Computed values

## tetragonal RbMnTe2 [I-4m2, tetragonal]
PBEsol results
mL (most magnetic element): 0.089 μB